{"compound": "zinc- and silicon-codoped wurtzite AlN, with 8.33% and 8.33% of cation sites occupied, respectively", "system": "unstressed, one Al40Zn4Si4N48 SQS, uniform polarity inversion across the flat-layer hexagonal state", "method": "DFT (r2SCAN)", "remark": "not checked against measurements", "switching barrier [meV per formula unit]": 268.1, "energy of the reversed state relative to the start, with the dopants left in place [meV per formula unit]": 0.7, "spontaneous polarization (half the charge switched along c) [μC/cm²]": 136.2}
{"compound": "solid Ba(C13H25N2)2 (C13H25N2 has SMILES CC(=CC(C)=NC(C)(C)C)[N-]C(C)(C)C)", "system": "molecular crystal, space group P21/c, 4 formula units per primitive cell", "method": "rev-vdW-DF2", "remark": "this method missed its lab check on differences between like compounds; this functional's sublimation energies depend on the pseudopotentials", "static sublimation energy (no vibrations) [kJ/mol]": 154.8, "sublimation enthalpy at 298 K (estimated as the static energy minus 2RT) [kJ/mol]": 149.9, "energy to separate the crystal into unrelaxed molecules [kJ/mol]": 163.9, "energy change of a free molecule on relaxing from its shape in the crystal [kJ/mol]": -9.0}
{"compound": "amorphous multicomponent oxide with In, Ga and Zn cations in a mole ratio of 1:3:2", "system": "In atom (bonded to 5 O; to 6 O without the defect; 2.76 Å from the defect) at an O vacancy holding one H (charge +1; as H on metal; the missing O was bonded to 1 In, 1 Ga and 2 Zn; nearest metals Ga at 1.7 Å, Zn at 2.1 Å, Zn at 2.3 Å, In at 2.8 Å and Ga at 3.5 Å)", "method": "DFT (r2SCAN)", "remark": "not checked against measurements; a learned potential made the glass; without the cell's charged background, about 0.2 eV higher per unit of positive charge; with the core hole its sign may differ", "initial-state In 1s binding-energy shift (relative to its element's mean in the defect-free film) [eV]": 0.23, "initial-state In 1s binding-energy shift (relative to the same atom without the defect) [eV]": 0.08}
{"compound": "*CCCC → *CCC + *C on RhSi(011) (MnP type, Si-terminated, cell axes b < a < c)", "method": "r2SCAN+rVV10//rev-vdW-DF2", "remark": "the same calculation in rev-vdW-DF2 missed its lab check", "activation barrier from the adsorbed reactant [eV]": 2.25}
{"compound": "rutile TiO2 with 1 In for Ti and 1 Ta for Ti in 8 formula units", "system": "lowest arrangement found, stress-free, space group Cm, the ideal rutile cell's axes a ≤ b, single domain at 0 K and fixed strain", "method": "DFT (LDA)", "remark": "the same calculation in r2SCAN+rVV10 missed its lab check; a very soft mode makes the permittivity uncertain along one axis; functionals give different space groups; the cell is polar, so this may be a frozen ferroelectric's response; undoped rutile TiO2 comes out much too soft", "mean static permittivity": 234, "static permittivity along a": 296, "static permittivity along b": 296, "static permittivity along c": 111}
{"compound": "isolated Cu adatom on a pseudomorphic Ir monolayer on Ru(0001)", "method": "DFT-PBEsol", "remark": "the same calculation in r2SCAN+rVV10 missed its lab check on metal adatoms; the added element's arrangement is assumed", "adsorption energy from the free atom (negative if bound) [eV]": -3.504}
{"compound": "gas-phase insertion pathway from TiI4 + SiCl2 to Ti(SiCl2I)I3", "method": "ωB97X-D3(BJ)", "remark": "a species has a lower, rearranged form", "reaction entropy at 298 K and 1 bar [J/(mol K)]": -160.7, "zero-point contribution to the reaction enthalpy [kJ/mol]": 5.0}
{"compound": "5-layer stack of WSe2 in AbA BcB CbC BaB AbA stacking", "system": "stacking written from the bottom layer up, anion sites capitalized", "method": "DFT (LDA)", "remark": "not checked against measurements", "mean electrostatic potential at layer 2's atoms minus layer 1's (from the bottom) [mV]": -50.7, "mean electrostatic potential at layer 3's atoms minus layer 2's (from the bottom) [mV]": -2.5, "mean electrostatic potential at layer 4's atoms minus layer 3's (from the bottom) [mV]": -62.9, "mean electrostatic potential at layer 5's atoms minus layer 4's (from the bottom) [mV]": -14.3}
{"compound": "F-terminated Si(111) with one F per top-layer Si atom", "system": "etch step (*Si)3Si• + CF3I(g) → (*Si)3SiI + CF3(g) (the dangling bond taking I from CF3I), 1.15 nm² surface cell", "method": "HSE06-D3(BJ)//r2SCAN+rVV10 with a ωB97M-V cluster correction", "remark": "r2SCAN+rVV10 missed its lab check on barriers; no saddle was found; semilocal DFT tends to lower or remove radicals' barriers; the barrier from the intact adsorbed state is unknown", "overall barrier (largest rise from any state to a later one, desorption included) [eV]": 0.12}
{"compound": "an extra Na atom in amorphous TiO2", "system": "charge +1, mean over cells", "method": "DFT (r2SCAN)", "remark": "a learned potential made the glass", "Bader charge of Na (at the transition state of migration) [e]": 0.86, "net spin moment (at the transition state of migration) [μB]": 0, "distance from Na to its nearest atom (at the transition state of migration) [Å]": 2.01, "strain energy of the glass (at the transition state of migration) [eV]": 1.40}
{"compound": "an extra Mo atom in amorphous Hf41Si11N48", "system": "relaxed from the largest voids, mean over sites", "method": "PBEsol on r2SCAN geometries", "remark": "not checked against measurements; a learned potential made the glass", "solution energy (against bulk Mo) [eV]": 0.94}
{"compound": "gas-phase reaction TiF(NMe2)3 → TiF(NMe2)2 + NMe2", "method": "a collision-limit estimate on ωB97M(2)//PBE0-D3(BJ)", "remark": "not checked against measurements", "log10 of an upper bound on the high-pressure rate constant in s⁻¹ (200 °C)": -16.7, "log10 of an upper bound on the high-pressure rate constant in s⁻¹ (300 °C)": -10.3, "log10 of an upper bound on the high-pressure rate constant in s⁻¹ (400 °C)": -5.8}
{"compound": "CCCC_ad → 2 C2_ad on Mo(110)", "method": "harmonic transition-state theory on r2SCAN+rVV10//rev-vdW-DF2", "remark": "the same calculation in rev-vdW-DF2 missed its lab check on barriers", "log10 of the forward rate constant in s⁻¹ (200 °C)": 6.8, "log10 of the forward rate constant in s⁻¹ (300 °C)": 7.9, "log10 of the forward rate constant in s⁻¹ (400 °C)": 8.7, "log10 of the backward rate constant in s⁻¹ (300 °C, per site at unit coverages)": -1.0}
{"compound": "capacitor at V = 0 (film: wurtzite GaN (0001), both electrodes: HfN (111) with Hf termination)", "system": "single-domain model, film thickness of 8 cation planes, HfN (rock salt) epitaxially strained to the film", "method": "r2SCAN+rVV10", "remark": "not checked against measurements; an interface reacted; a band edge is near the Fermi level in r2SCAN+rVV10, so carriers may spill into the film", "out-of-plane zero-field polarization of the structure in the film's middle (counted from the layered hexagonal structure) [μC/cm²]": 130.5, "electric displacement field in the film's middle [μC/cm²]": 126.9}
{"compound": "the gas-phase dissociation BH2Ph → BHPh + H", "method": "PBE0-D3(BJ)//ωB97X-D3(BJ)", "remark": "not checked against measurements", "bond dissociation energy at 0 K [eV]": 4.33}
{"compound": "anatase-type TiO2 containing 1 oxygen vacancy and 1 Ti-site Mg for every 12 formula units", "system": "relaxed to zero stress, lowest-energy configuration sampled", "method": "DFT-PBEsol", "remark": "the same calculation in r2SCAN+rVV10 missed its lab check; these methods wrongly put other TiO2 phases below rutile", "energy relative to the rutile phase [meV per formula unit]": -61.1}
{"compound": "amorphous multicomponent oxide with In, Ga and Zn cations in a mole ratio of 1:1:4", "system": "O atom (neighbours Zn at 1.95 Å (which has 4 O), In at 2.04 Å (5 O), In at 2.10 Å (6 O)), melt-quench model no. 2, without defects, 1 eV smearing, energy calibration from the experimental ZnO peak position", "method": "r2SCAN with half a core hole", "remark": "not checked against measurements; a learned potential made the glass", "peak cross-section of the O K-edge absorption (1st of 4 peaks) [Mb]": 0.80, "peak cross-section of the O K-edge absorption (2nd of 4 peaks) [Mb]": 0.82, "peak cross-section of the O K-edge absorption (3rd of 4 peaks) [Mb]": 0.67, "peak cross-section of the O K-edge absorption (4th of 4 peaks) [Mb]": 0.83}
{"compound": "methylated amorphous SiO2 as a model for SiOCH, with 2.8 Si–CH3 nm⁻² and 1.4 OH nm⁻²", "system": "reaction O-H* + Ru(PhEt)(Et-chd) → O-Ru(PhEt)(Et-chd·H)* (Ru(PhEt)(Et-chd) = (1-ethyl-1,4-cyclohexadiene)(ethylbenzene)ruthenium) at a full inhibitor layer of acetic acid (bound by AcOH + OH* → C2H3O2* + H2O; 0.7 per nm²), 1.45 nm² supercell", "method": "rev-vdW-DF2//r2SCAN+rVV10", "remark": "not checked against measurements; crowded by its periodic images; one patch of a glass that a learned potential made; the slab may have a lower form", "activation barrier (from the adsorbed state) [eV]": 1.90}
{"compound": "layered-hexagonal AlN with zero layer buckling imposed", "system": "under no external stress", "method": "DFT-PBEsol", "lattice constant a [Å]": 3.301, "lattice constant c [Å]": 4.143}
{"compound": "H-terminated Si(001)-(2×1) apart from the reaction site, with one C atom in the nearest equivalent top-layer site not bonded to the reaction site", "system": "reaction Si2H6(g) → SiH3* + SiH3* (dissociative adsorption) at the two atoms of one dimer (bare Si and bare Si), 2.36 nm² surface cell", "method": "rev-vdW-DF2//r2SCAN+rVV10", "remark": "r2SCAN+rVV10 missed its lab check on barriers", "activation barrier (from the adsorbed state) [eV]": 0.39, "transition-state energy (relative to the separated reactants) [eV]": 0.00, "reverse barrier [eV]": 2.46, "overall barrier (largest rise from any state to a later one) [eV]": 0.39}
{"compound": "gas-phase dissociation In(allyl)Me → InMe + allyl", "method": "ωB97M-V//ωB97X-D3(BJ)", "remark": "not checked against measurements", "bond dissociation energy at 0 K [eV]": 0.52}
{"compound": "tetragonal CsAgCl3", "space_group": "I4/mmm", "system": "r2SCAN-relaxed structure", "method": "r2SCAN + spin-orbit coupling", "remark": "without dispersion, so weakly bound layers or chains may lie too far apart", "mean Fermi velocity [×10⁵ m/s]": 4.97}
{"compound": "polar Pca2₁ phase of HfO2 with 18.8 cat.% Er and compensating vacancies on 4.69% of O sites", "system": "at zero stress, single quasirandom Hf26Er6O61 supercell without domain walls, tensor axes: 1 long axis, 3 along P (P = 0 in fluorite)", "method": "hybrid DFT (HSE06)", "remark": "not checked against measurements; the polar phase is strongly distorted; functionals disagree widely", "piezoelectric constant e33 [C/m²]": -0.01}
{"compound": "free-standing (100) slab of monoclinic (P21/c) ZrO2 with 6 cation layers", "system": "in-plane lattice constants optimized, areas taken before relaxation, unpassivated", "method": "HSE06 on r2SCAN+rVV10 geometries", "remark": "not checked against measurements; the k-mesh can miss a band edge", "ionisation energy (mean of both faces) [eV]": 8.27, "electron affinity (mean of both faces) [eV]": 3.26, "calculated band gap (counting any surface states) [eV]": 5.01}
{"compound": "InGaZnO4 in the amorphous phase", "system": "In atom (bonded to 5 O; 3.97 Å from the defect) at an O vacancy holding one H (charge -1; as H on metal; the missing O was bonded to 1 In, 1 Ga and 1 Zn; nearest metals In at 1.9 Å, Ga at 2.1 Å, Zn at 2.1 Å, Ga at 2.8 Å and Ga at 3.2 Å)", "method": "HSE06 on r2SCAN geometries", "remark": "such values missed their lab check, which had only other elements; a learned potential made the glass; it may ionize in a larger cell; metals trap two of the electrons, and in HSE06 such forms are almost never as stable as charge +1", "quadrupole coupling C_Q of ¹¹⁵In [MHz]": 287}
{"compound": "gaseous SiCl2F2", "system": "partial pressure 10 Pa in 100 Pa of N2", "method": "unimolecular rate theory on ωB97M(2)//PBE0-D3(BJ)", "remark": "the same calculation in ωB97M-V missed its lab check on main-group rates", "log10 of an upper bound on the total one-step unimolecular decomposition rate in s⁻¹ (100 °C)": -50.0, "log10 of an upper bound on the total one-step unimolecular decomposition rate in s⁻¹ (200 °C)": -36.1, "log10 of an upper bound on the total one-step unimolecular decomposition rate in s⁻¹ (300 °C)": -27.1, "log10 of an upper bound on the total one-step unimolecular decomposition rate in s⁻¹ (400 °C)": -21.0}
{"compound": "orthorhombic dinickel silicide (Ni2Si)", "space_group": "Pnma", "system": "random distribution of Ni on the Si sublattice, Si-site fraction 9%, overall site fraction 3.1/100", "method": "DFT-PBEsol", "typical distance from Si to the nearest Si [Å]": 3.10, "typical distance from Si to the nearest Ni [Å]": 2.28, "typical distance from Ni to the nearest Ni [Å]": 2.49}
{"compound": "Sn_Ga + F near the interface of amorphous Al2O3 on amorphous InGaZnO4", "system": "z = 0.6 Å into amorphous InGaZnO4, with z = 0 at interface 1", "method": "hybrid DFT (HSE06)", "remark": "one site in one model; not checked against measurements", "passivation reaction energy (negative if exothermic) exchanging atoms with F2 molecules (Fermi level at mid-gap of amorphous InGaZnO4) [eV]": -0.51, "passivation reaction energy (negative if exothermic) from HF, releasing 1/2 H2 (Fermi level at mid-gap of amorphous InGaZnO4) [eV]": 2.39}
{"compound": "gas-phase reaction AlEt3(NMe3) → AlEt3 + NMe3", "method": "a collision-limit estimate on ωB97M(2)//PBE0-D3(BJ)", "remark": "not checked against measurements", "log10 of an upper bound on the high-pressure rate constant in s⁻¹ (200 °C)": 6.7, "log10 of an upper bound on the high-pressure rate constant in s⁻¹ (300 °C)": 8.8, "log10 of an upper bound on the high-pressure rate constant in s⁻¹ (400 °C)": 10.3}
{"compound": "amorphous In-Ga oxide (In:Ga = 3:1)", "system": "In atom (neighbours O at 2.07, 2.11, 2.11, 2.19 and 2.25 Å; nearest metal In at 3.16 Å; 2.31 Å from the defect) at an O vacancy (charge +2; the missing O was bonded to 3 In; nearest metals In at 2.2 Å, In at 2.3 Å, In at 2.3 Å, In at 3.6 Å and In at 3.6 Å)", "method": "r2SCAN ΔSCF", "remark": "not checked against measurements; a learned potential made the glass; without the cell's charged background, about 0.2 eV higher per unit of positive charge", "core-level In 3d binding-energy shift (relative to its element's mean in the defect-free film) [eV]": 0.27}
{"compound": "m-phase HfO2 (P21/c) with a silicon content of 6.25% of all cations", "system": "epitaxial constraint: polar phase (111), biaxial strain 0%, orientation of lowest energy for this phase, 1 SQS, Hf30Si2O64", "method": "DFT (LDA)", "remark": "not checked against measurements; the monoclinic phase is strongly distorted", "energy relative to the polar Pca21 film [meV per formula unit]": 22.2}
{"compound": "tetragonal dititanium nitride (Ti2N)", "space_group": "P4_2/mnm", "system": "Pt diffusion by exchange with a vacancy, on the Ti sublattice, in a pair with one Ti vacancy", "method": "RPBE on r2SCAN geometries", "remark": "not checked against measurements; activation energies built on it missed their lab check", "migration barrier (within the (001) plane) [eV]": 2.06, "upper bound on the migration barrier (in all three dimensions) [eV]": 2.09, "top of the highest hop in which the guest moves (above the lowest guest-vacancy pair) [eV]": 0.85}